Simulation summary

| formula | case | theory | result |
|---|---|---|---|
| an isolated pair of neutral Rb and Mo atoms | lowest electronic state found | scalar-relativistic r²SCAN | excitation energy from the lowest to the next electron configuration found at 1.2 Å 0.17 eV; excitation energy from the lowest to the next electron configuration found at 1.3 Å 0.52 eV; excitation energy from the lowest to the next electron configuration found at 1.4 Å 0.56 eV; excitation energy from the lowest to the next electron configuration found at 1.5 Å 0.22 eV; excitation energy from the lowest to the next electron configuration found at 1.6 Å 0.04 eV; excitation energy from the lowest to the next electron configuration found at 1.8 Å 0.25 eV |
| isolated system of one neutral sodium atom and one neutral ruthenium atom | best candidate found for the electronic ground state | scalar-relativistic r²SCAN | excitation energy from the lowest to the next electron configuration found at 0.2 Å 0.60 eV; excitation energy from the lowest to the next electron configuration found at 0.5 Å 0.96 eV; excitation energy from the lowest to the next electron configuration found at 0.6 Å 0.01 eV; excitation energy from the lowest to the next electron configuration found at 0.7 Å 0.75 eV; excitation energy from the lowest to the next electron configuration found at 0.8 Å 0.52 eV; excitation energy from the lowest to the next electron configuration found at 0.9 Å 0.71 eV |